Simulation summary

Crystal	System	Method	Remark	Result
hydrogenated amorphous silicon carbonitride (SiCN:H) with 39% H (modelled as Si36N22C28H54)	reaction Si-CH3 + H2S → Si-SH + CH4 of one molecule with one Si-CH3 bond, at one 1.87 Å bond picked for a low product, with the attacked Si bonded to 2 N and 2 C, and the leaving C to 3 H and 1 Si at angles of 109°, 110° and 114° to the bond	r²SCAN+rVV10	not checked against measurements; the glass is a bond-switching model	initial-state energy (molecule next to the bond) referenced to the free gas and the bare glass -0.24 eV
HI on clean Cu(111)	coverage 1.14 per nm², reacted: split into I (on Cu) and H (on Cu), 1 I-H bond opened	rev-vdW-DF2	the same calculation in r2SCAN+rVV10 missed its lab check; other products may be lower	adsorption energy with surface reaction, referenced to the gas-phase molecule (exothermic negative) -1.94 eV
PFO on Ir(111)	-	rev-vdW-DF2	-	net adsorbate charge (Bader partitioning of the electron density) -0.12 e; ΔΦ_ads at an area of 1.03 nm² per adsorbate 0.20 eV; harmonic ν_max of the adsorbate 954 cm-1
Si-N bond-breaking reaction in wet etching of silicon nitride by aqueous F⁻ (cluster model Si(OH)3-NH2)	1 further explicit water, etchant at 1 mol/L, associative path	LC-ωPBE-D3(BJ)/SMD//B3LYP-D4	this method missed its lab check; with so few waters the separated reactants lie too high, so the etchant seems too reactive	complexation free energy at 25 °C (reactant complex minus separated reactants) -5.5 kJ mol⁻¹; G_rel of the 1st TS (forming Si–F bond, 25 °C, zero at separated reactants) 16.4 kJ mol⁻¹; free energy of intermediate 1 (adduct) at 25 °C with respect to the separated reactants 2.1 kJ mol⁻¹; TS2 free energy referenced to the free reactants (H-transfer step, T = 25 °C) 19.6 kJ mol⁻¹; relative Gibbs energy of the adduct INT2 (25 °C, separated reactants as zero) 13.2 kJ mol⁻¹; Gibbs energy ΔG at 25 °C of the third intermediate (an adduct) referenced to infinitely separated reactants 3.9 kJ mol⁻¹
Gd-doped layered hexagonal Al0.67Sc0.33N (12.5% of cation sites, layers held flat)	stress-free, one quasi-random Al26Sc16Gd6N48 cell	DFT-r2SCAN	not checked against measurements	energy relative to the wurtzite-type (B4) structure 121.5 meV per formula unit
the gas-phase reaction Hf(CH3)2Cp2 → Hf(CH2)Cp2 + CH4	-	PBE0-D3(BJ)	not checked against measurements	heat of reaction, ΔH, at 298 K 172.9 kJ mol⁻¹; reaction entropy change, ΔSr, at 298 K and 1 bar 131 J/(mol K)
cleavage of the CClI–Br bond in gas-phase CClBrI	-	ωB97M-V//ωB97X-D3(BJ)	not checked against measurements	energy required to break the bond at T = 0 K 2.30 eV
rutile TiO2 with 2 Ti replaced by Y and 1 oxygen vacancy in a supercell of 8 formula units	lowest arrangement found, (110) film at -2% biaxial strain, space group Cm, the ideal rutile cell's axes a ≤ b	DFT-PBEsol	the same calculation in PBEsol on the r2SCAN+rVV10 structure missed its lab check; for one orientation of the dopants; its symmetry isn't settled	ε∞,aa 5.17; ε∞ along b 5.19; ε∞ (E ∥ c) 5.80
the aqueous conversion of [Hf(C2H2O3)(OH)2(H2O)3] (pentagonal bipyramidal, singlet, ligand bound by 1 alcohol O and 1 carboxyl O) to [Hf(C2H3O3)(OH)3(H2O)] (octahedral, singlet, ligand bound by 1 alcohol OH and 1 carboxyl O, protonated at coordinated alcohol O)	balanced by liquid water; ligand, in any protonation state: glycolate	PBE0-D3(BJ)/SMD//B3LYP-D4 with no outer waters	not checked against measurements	ΔG°(25 °C) -17.6 kJ mol⁻¹
the reaction AlHCl2* → AlCl2* + H* on Al-terminated Al3Ti(110)	-	optB88-vdW//rev-vdW-DF2	the same calculation in rev-vdW-DF2 missed its lab check	Ea from the adsorbed reactant 0.42 eV; Ea,app (from the gas-phase reactant) -1.48 eV
tungsten (110) surface with adsorbed NH	1.14 nm² cell	optB88-vdW//rev-vdW-DF2	-	mean energy of formation per adsorbate from NH3(g) and H2(g) at 12.3 per nm² -1.37 eV; mean energy of formation per adsorbate from NH3(g) and H2(g) at 14.1 per nm² -1.30 eV
isolated neutral Ne–Bi atom pair	lowest electronic state found, classical scattering by the repulsive part of the potential, Ne striking Bi at rest, by laboratory energy	scalar-relativistic r²SCAN	not checked against measurements	Sn at 110 eV 67.0 eV Å²; Sn at 329 eV 122 eV Å²; Sn at 1097 eV 207 eV Å²; Sn at 3290 eV 306 eV Å²